{"compound": "P63/mmc AuSn(10-11) on Fm-3m KCl(100)", "method": "r²SCAN+rVV10 with HSE06 band edges", "remark": "this method failed a lab check: a barrier's change between two metals on one substrate", "electron barrier height [eV]": 3.11, "hole barrier height [eV]": 3.48}
{"compound": "WO₃(001) covered by Y₂BiO₂(001)", "method": "r²SCAN+rVV10 with HSE06 band edges", "remark": "this method failed a lab check: a barrier's change between two metals on one substrate", "electron barrier height [eV]": -1.07, "hole barrier height [eV]": 2.73}
{"compound": "1L antimonene supported on HfSiS", "method": "r²SCAN+rVV10 with HSE06 band edges", "remark": "this method failed a lab check: a barrier's change between two contacts, against spectra", "electron barrier height [eV]": 1.19, "hole barrier height [eV]": 0.279}
{"compound": "ZrSi/Si(111) interface", "method": "r²SCAN with HSE06 band edges", "electron barrier height [eV]": 0.264, "hole barrier height [eV]": 0.855}